DFT results

rev-vdW-DF2 run on (0001) surface of β-Si₃N₄ bearing 6.0 NH₂ and 6.0 NH per square nanometer, band of the rock of NH2 bonded to Hf and Si (mixed with the Si-N stretch of NH2 bonded to Hf and Si; one mode per cell) at the reacting site before the step N-HfCl2(NH2)* + NH3 → N-HfCl(NH2)2* + HCl (earlier: HfCl4 binds at N-H and loses Cl as HCl, then NH3 replaces the grafted group's Cl with NH2, releasing HCl), cell area 1.5 nm² (remark: not checked against measurements) finished: integrated IR absorption intensity per cell, polarised along the surface normal = 3.9 km/mol
r²SCAN+rVV10 run on bare Rh(111) surface, band of the umbrella of CH3 bonded to Si (3 modes per cell) at the reacting site after the step SiMe3(NMe2) → SiMe3* + NMe2*, cell area 1.0 nm² (remark: not checked against measurements; the product may have lower forms) finished: integrated IR absorption intensity per cell, polarised along the surface normal = 2.9 km/mol
DFT-PBEsol run on α-quartz SiO₂(10-10) slab with vicinal silanols at 7.6 per nm², band of the rock of CH3 bonded to Si (mixed with the antisymmetric Si-C stretch of CH3 bonded to Si; motion of the slab's own bonds; the 3rd highest in wavenumber of 3 such; 2 modes per cell) at the reacting site after the step O-H* + SiMe3(NMe2) → O-SiMe3* + HNMe2, cell area 1.3 nm² (remark: not checked against measurements; the product may have lower forms; less sure, as it couples to atoms that were held; rough, from few k-points) finished: IR intensity per cell summed over both in-plane directions = 63 km/mol
r²SCAN+rVV10 run on a-InGaZnO₄ terminated by OH at an areal density of 6.9 nm⁻², band of the O-H stretch of OH bonded to two Zn (one mode per cell) at the reacting site after the step O-H* + O-SiH2(NHtBu)* → (O)2SiH2* + tBuNH2 (earlier: SiH2(NHtBu)2 binds at O-H and loses NHtBu as tBuNH2), cell area 1.2 nm² (remark: not checked against measurements; one small patch, and a learned potential made the glass; the product may have lower forms) finished: integrated IR absorption intensity per cell, polarised along the surface normal = 28 km/mol
r²SCAN+rVV10 run on bare Mo(110), band of the symmetric stretch of H bonded to Mo and Si (mixed with the antisymmetric stretch of H bonded to Mo and Si; one mode per cell) at the reacting site after the step SiH2Cl* → SiH2* + Cl* (earlier: SiH2Cl2 dissociates at its bond to Cl), 1.1 nm² cell (remark: not checked against measurements; the product may have lower forms) finished: integrated IR absorption intensity per cell, polarised along the surface normal = 8.3 km/mol
rev-vdW-DF2 run on hydroxylated α-Al2O3(0001), with 15.3 bridging OH per nm², band of the bend of OH bonded to two Al (the highest in wavenumber of 4 such; 4 modes per cell) at the reacting site after the step O-H* + MoF6 → O-MoF5* + HF, 1.4 nm² cell (remark: not checked against measurements; the product may have lower forms) finished: integrated IR absorption intensity per cell, polarised along the surface normal = 34 km/mol
rev-vdW-DF2 run on Ge(100)-(2×1), with one SH and one H on each dimer, and every SH on the same side of the row, band of the symmetric C-H stretch of CH3 bonded to N (6 modes per cell) at the reacting site after the step S-H* + Hf(NMe2)4 → S-Hf(NMe2)3* + HNMe2, 1.3 nm² cell (remark: not checked against measurements; the product may have lower forms) finished: integrated IR absorption intensity per cell, polarised along the surface normal = 75 km/mol
rev-vdW-DF2 run on bare Ir(111) surface, band of the Ru-O stretch of O bonded to Ru (one mode per cell) at the reacting site after the step RuO4 → RuO3* + O*, cell area 1.0 nm² (remark: not checked against measurements; the product may have lower forms) finished: integrated IR absorption intensity per cell, polarised along the surface normal = 67 km/mol